Task: estimate the GGA-PBEsol result for SiGe (R-3m) (-0.75% isotropic strain within the (0001) plane).
Answer: strain energy 1.479 meV per atom and avg. in-plane stress (+ = tension) -1.499 GPa

Q: What does r²SCAN+rVV10 give for BN (P-6m2) ([0001] axis strained uniaxially by +1%)?
A: The strain energy is 0.100 meV per atom and the tension-positive uniaxial stress is 0.356 GPa.

Q: What does r²SCAN give for MgGeN2 (R-3m) (-1% isotropic strain within the (10-10) plane)?
A: The strain energy is 3.137 meV per atom and the avg. in-plane stress (+ = tension) is -5.098 GPa.

Task: estimate the r²SCAN+D3(BJ)-ATM result for moganite (SiO2) (+1.5% biaxial strain parallel to (010), zero out-of-plane strain).
Answer: strain energy 1.702 meV per atom and avg. in-plane stress (+ = tension) 1.432 GPa